[HISS] Pb3CdSeTe3 (Cm), (010) surface, 11.0 Å film: theoretical lowest direct band-gap energy E_dir = 1.292 eV